DFT results

We ran r2SCAN on a (10-12)-oriented Sc₂MgN surface (P6₃/mmc, no. 194) and found that its electron work function is 3.38 eV.
We ran the RPA on parting layers (on PBEsol's orbitals, with r²SCAN+rVV10's spacing and relaxation) on SbPO₄ (antimony phosphate) (P2₁/m, no. 11) and found that its ACFDT-RPA exfoliation energy E_exf is 28.7 meV/Å^2.